{"formula": "trigonal ordered HfS₁.₅Te₀.₅", "sg": "P3m1", "xc": "r²SCAN+rVV10", "lattice constant a [Å]": 3.705, "length of lattice vector c [Å]": 12.29, "density [g/cm³]": 6.601, "mean nearest-neighbor separation [Å]": 2.598}